DFT results

W3RbTe3 (No. 176) was studied in r2SCAN+rVV10, where its density ρ equals 8.72 g/cm3, its energy relative to competing phases equals -40 meV per atom and its cohesive energy per atom equals 5.18 eV/atom. Within DFT (r2SCAN), Zn2VReO8 (C2) is found to have a calculated band gap of 2.76 eV. Within DFT (r2SCAN), AlNi2Mg2 (No. 139) is found to have an E_f of -0.33 eV/atom. LaYPb6 (Fm-3m) was studied in DFT (r2SCAN), where its density ρ equals 10.33 g/cm3, its energy relative to competing phases equals 10 meV per atom, its cohesive energy per atom equals 3.58 eV/atom and its density of states at the Fermi level equals 0.64 per eV per atom. The (001) surface of Ag7MgAl7RuF32 (P1) was studied in DFT (r2SCAN), where its specific surface energy equals 0.40 J/m². Zr6Sc3C8 (No. 146) was studied in DFT (r2SCAN), where its E_f equals -0.86 eV/atom. Within DFT (r2SCAN), Sc4As3Se (No. 164) is found to have a G-modulus of 61 GPa and an elastic modulus (E) of 149 GPa. Within DFT (PBEsol), KPtGa6 (P4/mmm) is found to have a net spin moment of 0.00 μB/atom. Bi2Nb7K (No. 129) was studied in r2SCAN+rVV10, where its density ρ equals 7.20 g/cm3, its energy relative to competing phases equals 56 meV per atom, its cohesive energy per atom equals 5.41 eV/atom and its density of states at the Fermi level equals 0.70 per eV per atom. Mo6SnMg3O16 (No. 166) was studied in DFT (r2SCAN), where its average volume per atom equals 12.3 Å³/atom. BN (No. 160) was studied in DFT (r2SCAN), where its electron effective mass equals 0.59 m0. The (001) surface of Sr2MgO2Cl2 (I4/mmm) was studied in r2SCAN+rVV10, where its specific surface energy equals 0.27 J/m².